Simulation summary

With PBEsol+DMFT, we obtain for the iron silicide Fe₁₁Si₅ (Pm3̄m) a largest lasting moment of a d shell in the paramagnet of 2.346 μB and a largest instantaneous moment of a d shell of 2.608 μB.

Calculations on a neutral Co vacancy defect (VCo) (14-fold site) in intermetallic Fe₂Co₃Pt (P3̄m1) (supercell of 36 atoms) with PBEsol+DMFT yield a largest lasting moment of a d shell in the paramagnet of 2.608 μB and a largest instantaneous moment of a d shell of 2.821 μB.

Calculations on the (001) surface of InCrO3 (Pnma) (5.2 Å film) with PBEsol+DMFT (remark: not the ground state) yield a largest lasting moment of a d shell in the paramagnet of 2.881 μB and a largest instantaneous moment of a d shell of 3.024 μB.

Calculations on a Mn substitutional on Cr (MnCr) in intermetallic CrPt₆In (P4/mmm) (on 1 of 4 sublattice sites) with PBEsol+DMFT yield a largest lasting moment of a d shell in the paramagnet of 4.008 μB and a largest instantaneous moment of a d shell of 4.106 μB.

With PBEsol+DMFT, we obtain for intermetallic Ti₅Co₃ (P4/mmm) a largest lasting moment of a d shell in the paramagnet of 0.309 μB and a largest instantaneous moment of a d shell of 1.649 μB.

With PBEsol+DMFT, we obtain for CoFe (P-6m2) a largest lasting moment of a d shell in the paramagnet of 1.602 μB and a largest instantaneous moment of a d shell of 2.312 μB.

Calculations on the zirconium tantalum niobium germanide Zr₂TaNbGe₂ (Immm) with PBEsol+DMFT yield a largest lasting moment of a d shell in the paramagnet of 0.007 μB, a largest instantaneous moment of a d shell of 1.692 μB and a mass enhancement of the quasiparticles of 1.023.

Calculations on the (11-20) surface of Zr3NbC2N2 (P-6m2) (4.8 Å film) with PBEsol+DMFT yield a largest lasting moment of a d shell in the paramagnet of 0.093 μB, a largest instantaneous moment of a d shell of 1.664 μB and a mass enhancement of the quasiparticles of 1.014.